{"compound": "alpha-Al2O3", "space_group": "R-3c, #167", "system": "Hg-for-Al substitution, charge +1, spin 1, about C3 symmetry, nucleus: O with 4 Al at 1.84 to 2.01 Å, 4.2 Å from the atom with the most spin, mean of 3 alike", "method": "DD-PBE0 on HSE06 geometries", "isotropic ¹⁷O hyperfine coupling a [MHz]": -3.19, "axial ¹⁷O hyperfine coupling b (A∥ = a + 2b) [MHz]": -1.80, "quadrupole coupling eQVzz/h of ¹⁷O [MHz]": 2.13, "net spin on the atom (in its Voronoi cell) [electrons]": 0.019}
{"compound": "monoclinic HfO2", "system": "Sc-for-Hf substitution adjacent to a Ta-for-Hf substitution, charge -1, spin 1/2, about C1 symmetry, nucleus: O with 1 Ta at 2.02 Å and 2 Hf at 2.07 to 2.12 Å, 2.02 Å from the atom with the most spin", "method": "DD-PBE0 on HSE06 geometries", "isotropic ¹⁷O hyperfine coupling a [MHz]": 3.78, "axial ¹⁷O hyperfine coupling b (A∥ = a + 2b) [MHz]": -3.29, "net spin on the atom (in its Voronoi cell) [electrons]": 0.036}